Simulation summary

According to r²SCAN ΔSCF on r²SCAN+rVV10 geometries, a Cl atom (bonded to Ta; Cl-Ta 2.22 Å) of intact adsorbed TaCl5 on bare β-Si3N4 (0001) surface (coverage 0.67 per nm²) (remark: its lab check passed, but had no case like this; the surface is metastable, as it has a lower form; partly dissociated, with a bond stretched by over 18%; less sure, as electrons probably drifted into a level that the hole pulls down) has an E_B(Cl 2p3/2) (adsorbate-free surface E_vac = 0, calibrated to one experimental line) of 205.49 eV.

According to optB88-vdW//rev-vdW-DF2, Al(CH3)2 adsorbed at Al/Ni-terminated NiAl(110) with 1.2 nm⁻² of pre-adsorbed iPr-dad (1.64 nm² cell, iPr-dad: 1,4-diisopropyl-1,4-diazabutadiene) (remark: the same calculation in rev-vdW-DF2 missed its lab check on clean surfaces) has a formation energy, ΔE_form, using solid Al, CH4 gas and H2 gas as references of -0.10 eV.

At the LAK on r²SCAN geometries level, β-Ga2O3 (C2/m) with Ta on 2.5% of the Ga sites (9.5×10²⁰ cm⁻³) (periodic array of neutral dopants, site beside 6 O, at the undoped r2SCAN lattice, site symmetry m, no spin-orbit coupling) (remark: the same calculation in HSE06 missed its lab check) shows a calculated carrier-induced bandgap shift at matched electron density (undoped host, uniform neutralising background) of -0.005 eV, an increase in the absorption threshold energy on adding the same number of electrons to the undoped host in jellium of 1.024 eV, an optical effective mass m*_opt of the dopant-free host with as many extra electrons and a uniform neutralizing background of 0.427 m₀ and an unscreened ω_p of the jellium-compensated pristine host at equal electron concentration of 1.75 eV.

According to RPBE//r²SCAN+rVV10, the etch step *GaCl + *N + HF(g) + H2O(g) → *GaCl-F + *N-H + H2O(g), where F is shared with Ga and Ga (HF splitting its H-F bond over GaCl and N, with H2O as the proton's relay) on 3/4-ML Cl-covered GaN(0001) (ML = one Cl per top Ga) (at a site where one N atom starts bonded to Ga at 1.93, Ga at 1.94, Ga at 1.95, Ga at 1.98 Å, 1.05 nm² cell) (remark: not checked against measurements; a higher saddle may lie on the way; other bonds change too; the polar slab has an unscreened field; the saddle covers only a later part of the step) has a barrier height measured from the adsorbed state of 2.06 eV, a transition-state energy relative to the separated reactants of 2.25 eV and an effective barrier including desorption, defined as the largest rise from any state to a later state of 2.25 eV.

According to PBEsol on r²SCAN geometries, rhodium substituting for silicon in hexagonal niobium disilicide (NbSi2) (P6222) (remark: not checked against measurements) has a solution energy of Rh relative to bulk Rh and bulk Si of 1.30 eV.

According to self-consistent HSE06 on r²SCAN+rVV10 geometries, a zero-bias junction of FE Hf0.5Zr0.5O2(001) (Pca2_1) with N-terminated WN(0001) on both sides (8 cation planes thick, ordered alloy, NiAs-type WN strained to fit the film, abrupt single-domain model, polarization counted from cubic fluorite) (remark: not checked against measurements; the electrode is strained by up to 7.2%; the relaxation didn't fully converge; an electrode reconstructed; a hybrid is unreliable in the metal) has an internal electric field along the film normal (positive along the polarization) of 12.5 MV/cm.

According to r2SCAN, Si-substituted Hf site at the (110) twin boundary of monoclinic-phase HfO2 (charge 0, one solute atom per 1.15 nm²) (remark: not checked against measurements; the cut leaves faces that lie above the crystal's plain ones) has a Rice-Wang change in cleavage work per impurity atom (negative when embrittling), impurity left in place on cleavage of -0.74 eV, a change in work of separation per unit area (solute left in its as-cleaved position) of -0.10 J m-2 and a free surface segregation energy E_seg (bulk HfO2 substitutional reference, solute not moved from its as-cleaved site, exothermic negative) of -1.95 eV.

According to rev-vdW-DF2, Zr in place of one Cu atom in the top plane of the Cu(111) surface has a vertical offset of Zr above the highest atoms of the clean substrate of 0.41 angstrom, a deviation of the zirconium atom from the regular lattice position of 0.41 angstrom, a shortest d(Zr–Cu) of 2.63 angstrom, a Bader net atomic charge Q(Zr) of 1.29 e and a maximum relaxation distance of any host atom of 0.05 angstrom.